Calculated properties

Task: estimate the LDA result for a 2D sheet of 2H epsilon-gallium(II) selenide (4-layer).
Answer: electron affinity 4.47 eV
When GaSe (phase not stated) is measured, the electron affinity is 3.35 eV.

Task: estimate the r²SCAN result for Sr3Ca4La (Im-3m).
Answer: bulk modulus 16 GPa

Q: What does GGA-PBEsol give for the neutral Ga vacancy (V_Ga) in GaAlO3 (#155) (40-atom supercell)?
A: The net spin moment of the cell is 3 μB and the largest spin moment on one atom is 0.380 μB.

Q: What does HSE06@PBE give for a 2D sheet of In5GaSe6 (#8) (2-layer)?
A: The calculated band gap is 1.74 eV.

Q: What does LDA give for Ge4STe3 (Pm) (remark: doubtful: it includes the strain energy of another functional's geometry)?
A: The formation energy is -0.06 eV per atom.

Q: What does GGA-PBEsol give for CaMn2P2 (#164)?
A: The lattice constant a is 3.730 Å, the lattice constant c is 6.693 Å, the density is 4.364 g/cm³, the mean distance to the nearest neighbour is 2.357 Å and the shortest distance between two atoms is 2.229 Å.

Task: estimate the GFN1-xTB (tight binding) result for Al3GaAs4 (#221).
Answer: bulk modulus 85 GPa

Q: What does r²SCAN give for a Li2NbBiO6(11-20) slab (#148) (slab thickness = 10.5 Å) (remark: doubtful: it includes the strain energy of another functional's geometry)?
A: The surface energy is 1.08 J/m².

Q: What does r²SCAN give for the (100) surface of TaNb3S8 (Cmmm) (4.2 Å film)?
A: The calculated band gap is 0.00 eV.

Q: What does r²SCAN give for SnGe3 (#160)?
A: The density of states within about 0.4 eV of the Fermi level is 0.049 states/eV per atom.

Q: What does GGA-PBEsol give for a EuSrAsI(11-20) slab (#160) (slab thickness = 4.5 Å)?
A: The ionization energy is 2.60 eV.

Q: What does SevenNet-l3i5 (machine-learned potential) give for the neutral O vacancy (V_O) (next to 1 Mg and 3 Zn) in MgCdZn2O4 (#156) (32-atom host supercell, chemical potentials taken from the elemental phases)?
A: The formation energy is 4.63 eV.